First-principles data

CsCl-type ScRu by r2SCAN -> net moment 0.0 μB/atom
Zr3Cu4Ge2 in P-62m by PBE -> net moment 0.0 μB/atom
PtGe2O6 in P42/mnm by r2SCAN+rVV10 -> net moment 0.0 μB/atom
CaThF6 in P21/m by r2SCAN -> net moment 0.0 μB/atom
HfTi3C4 in Cmmm by r2SCAN -> net moment 0.0 μB/atom
Na2CoO3 in Cc by r2SCAN -> net moment 0.0 μB/atom
Ta2Si3Te in Cmcm by r2SCAN+rVV10 -> net moment 0.0 μB/atom
BaZnAlF7 in I4mm by r2SCAN+rVV10 -> net moment 0.0 μB/atom
SrIrSn3 in I4mm by PBE -> net moment 0.0 μB/atom
KIF4 in I4/mcm by PBE0 -> net moment 0.0 μB/atom
tetragonal Na3SbS4 in P-421c by PBE -> net moment 0.0 μB/atom
Sn9Si16O30S20 in Cm by r2SCAN+rVV10 -> net moment 0.0 μB/atom
Cu2HgHfTe4 in P-42m by r2SCAN+D3 -> net moment 0.0 μB/atom
K2CrO3 in Cmc21 by r2SCAN (remark: the magnetic order is undecided) -> net moment 0.3 μB/atom
LaRuC2 in Cmcm by r2SCAN -> net moment 0.0 μB/atom
Y3Mg in Pm-3m by r2SCAN -> net moment 0.5 μB/atom
Nb5N6 in P63/mcm by r2SCAN -> net moment 0.0 μB/atom
SrMn2Sb2 in P-3m1 by PBE -> net moment 0.0 μB/atom
CaMgZnAs2 in P3m1 by r2SCAN -> net moment 0.0 μB/atom
CaAl2ThO6 in R32 by HSE06 -> net moment 0.0 μB/atom
WRe2B3 in P-62m by r2SCAN -> net moment 0.0 μB/atom
Na2BeCoO4 in Pc by r2SCAN -> net moment 0.0 μB/atom
LiTlF4 in Cmmm by r2SCAN -> net moment 0.0 μB/atom
dialuminum tritelluride (Al2Te3) in Cc by r2SCAN -> net moment 0.0 μB/atom